Simulation summary

[r2SCAN+rVV10 and r2SCAN] As2Te2Se [R-3m]: average energy of the polar longitudinal-optic modes = 19 meV
[r2SCAN+SOC] Ba₂SnSbP [P2₁/m], hole carriers (remark: The undoped crystal's own electrons and holes change the coefficient by 10 μV/K or more up to 10¹⁹ per cm³ at 300 K, up to 10²⁰ at 600 K and up to 10²⁰ at 900 K, and the second set's often at heavier doping and lower temperature too. Those values, of which some even have their sign reversed, hang on the gap, and on giving electrons and holes the same relaxation time. r2SCAN usually makes a gap too narrow. HSE06 gives these bands a gap of 0.23 eV): Seebeck coefficient at 600 K and a carrier concentration of 1e+18 cm⁻³ = -81 uV/K, Seebeck coefficient at 600 K and a carrier concentration of 1e+19 cm⁻³ = -35 uV/K, Seebeck coefficient at 600 K and a carrier concentration of 1e+20 cm⁻³ = 165 uV/K, Seebeck coefficient at 600 K and a carrier concentration of 1e+21 cm⁻³ = 33 uV/K